Simulation summary

Calculations on trigonal Na2Nb2S3Te (space group P3m1) (temperature: 300) with DFT (r2SCAN) yield a largest principal value of the r2SCAN BTE lattice thermal conductivity tensor at 300 K of 12.41 W m-1 K-1, a lattice thermal conductivity along the least conductive direction at 300 K (r2SCAN) of 1.69 W m-1 K-1, a r2SCAN anisotropy ratio (max/min) of the lattice thermal conductivity κ_L at 300 K of 7.4, a mean κ_lat at 300 K with no phonon–isotope scattering (r2SCAN phonon BTE) of 8.98 W m-1 K-1, a mean phonon Γ/ω (r2SCAN, 300 K) of 0.9 % and a ratio of coherence conductivity κ_c to total lattice thermal conductivity κ_L at 300 K (BTE with the r2SCAN functional) of 1 %.

Calculations on V3Re3OsSi (space group R-3m) with PBEsol+Gutzwiller yield a m*/m_band (Gutzwiller approximation) of 1.05, an electronic specific heat coefficient per formula unit (Gutzwiller approximation) of 6.6 mJ/(mol K²) and an RMS local magnetic moment along one axis on the most magnetic site (Gutzwiller approximation) of 1.70 μ_B.

Calculations on cubic Br3LiRa (space group Pm-3m) with DD-r²SCANH with spin-orbit coupling yield a lowest direct band-to-band transition energy minus band gap in DD-r2SCANH of 0.00 eV.

With hybrid DFT (HSE06), we obtain for HfZrO2Se2 (space group P4mm) a calculated minimum vertical gap between the valence and conduction bands of 2.22 eV.

Calculations on NaPt3AlGe (space group Imm2) with DFT (r2SCAN) yield an enthalpy of formation of -0.70 eV/atom.

Calculations on tetragonal perovskite O3SrZr with DFT (r2SCAN) yield an electron effective mass m* of 0.70 mₑ.

Experiment gives B2NbO6Rb (phase not stated) a refractive index of 1.757 (at 589 nm, least principal value). With r²SCAN with independent particles and HSE06's gap, at long wavelengths, we obtain for orthorhombic B2NbO6Rb (space group Pmn21) an IPA birefringence Δn(0) in the static limit of 0.027 and a zero-frequency IPA refractive index n(0) of 1.76.

Calculations on orthorhombic GaGeNb (space group Cmcm) with DFT (r2SCAN) yield a magnetization M of 0.00 μB per atom.

Calculations on rhombohedral NaNdS2 (space group R-3m) with DFT (r2SCAN) yield a density of 3.93 g/cm³ and an E_compound − E_competing phases of -88 meV atom⁻¹.

Calculations on orthorhombic CoF4Ni (space group Cmmm) with harmonic phonons (r²SCAN+U, with PBEsol+U's Born charges) yield a softest zone-centre optic mode frequency (r²SCAN+U, negative when imaginary) of 58 1/cm, a highest Γ-point phonon frequency without LO-TO splitting (r2SCAN+U) of 525 1/cm, a minimum phonon frequency over cell-doubling q-points calculated with r2SCAN+U (negative values indicate imaginary modes) of 70 1/cm, a lowest phonon frequency ω_min in r2SCAN+U (negative if imaginary, otherwise set to 0) of 0 1/cm, a maximum phonon frequency (r2SCAN+U) of 539 1/cm and a mean phonon wavenumber at the r²SCAN+U level of 280 1/cm.

Calculations on hexagonal AsHf2N (space group P63/mmc) with DFT (r2SCAN) yield a volume of 15.2 Å³ per atom.

Calculations on Sr2SF2 (space group P-3m1) with DFT (r2SCAN) yield an enthalpy of formation of -3.50 eV/atom.

As measured, BaPd5 (P6/mmm) has a density of 9.66 g/cm³ (CaCu5 type, X-ray density, X-ray powder diffraction). With DFT (r2SCAN), we obtain for hexagonal BaPd5 (space group P6/mmm) a density of 9.58 g/cm³, an atomization energy per atom of 4.12 eV/atom and a density of states at the Fermi level of 0.91 per eV per atom.

Calculations on tetragonal BLiO2 with DFT (r2SCAN) yield a ν of the strongest IR band within 770–1250 cm⁻¹ of 855 1/cm, a strength of the most intense infrared absorption line from 770 to 1250 cm⁻¹, normalised to the whole-spectrum total of 29 %, an IR intensity of the strongest mode between 770 and 1250 cm⁻¹ of 993 km/mol per formula unit and an integrated infrared intensity per unit volume over the 770–1250 cm⁻¹ region of 84.02 km/mol per Å³.

Calculations on tetragonal Bi2CsIK4 (space group P4/mmm) with DFT (PBE) yield a magnetization M of 0.00 μB per atom.

Calculations on scheelite-type Mo2NaO8Y (space group I-4) with a calculation of effective masses (r²SCAN on HSE06's structure, without spin-orbit coupling) yield a splitting between the spin-up and spin-down valence band maxima of 0.00 eV.